Simulation summary

compound & space group & case & functional & cell volume per atom [A^3/atom] \\
\hline
ordered PbS$_{0.4}$Se$_{0.2}$Te$_{0.4}$ & I4mm, no. 107 & - & LAK & 33.5 \\
ordered KZr$_{0.5}$Ti$_{0.5}$O$_3$ & Cm, no. 8 & - & r2SCAN+rVV10 & 13.2 \\
Fe1 Pt1 Rh1 V1 & Pmmm, no. 47 & under an applied pressure of 12 GPa & MACE-MPA-0 (machine-learned potential) & 13.0 \\
Cd2 Pt1 Y1 & Cmcm, no. 63 & - & r2SCAN & 21.7 \\
HfTi2SiC4 & P3m1 & - & r2SCAN-L & 13.0 \\
Cs3 Cu2 I1 & P4/mmm, no. 123 & - & r2SCAN & 43.6 \\
F & R-3m & at 8 GPa & vdW-DF2 & 10.7 \\
B2 Co1 Fe1 & Imma, no. 74 & - & PBEsol & 7.7 \\
Fe8 Mn1 Ni3 & Pmmm, no. 47 & - & HSE06 & 12.4 \\
ordered Hg$_{0.4}$Mg$_{0.6}$S$_{0.2}$Se$_{0.8}$ & R3m, no. 160 & +2.4% strain applied along the [0001] axis & HSE06 & 27.1 \\
Co1 In5 Y1 & P4/mmm, no. 123 & - & BLYP & 24.4 \\
YAuGa & C2/m & - & HSE12s+SOC & 20.7 \\